Task: estimate the PBEsol on HSE06 geometries result for the Be_Al-Ge_Al complex in 2H-aluminium nitride (charge -1, spin 1/2, about Cs symmetry, nucleus: Al with 4 N at 1.89 to 1.91 Å, 2.94 Å from the atom with the most spin, mean of 2 alike, the higher in isotropic coupling's size of 2 such) (remark: this charge is never the stable one).
Answer: quadrupole coupling eQVzz/h of ²⁷Al -1.92 MHz and net spin on the atom (in its Voronoi cell) 0.027 electrons

Task: estimate the PBEsol on HSE06 geometries result for the point defect Mo_Al in sapphire (aluminum(III) oxide) (charge 0, spin 3/2, about C3 symmetry, nucleus: Al with 6 O at 1.84 to 2.02 Å, 2.7 Å from the atom with the most spin).
Answer: quadrupole coupling eQVzz/h of ²⁷Al 3.53 MHz and net spin on the atom (in its Voronoi cell) 0.008 electrons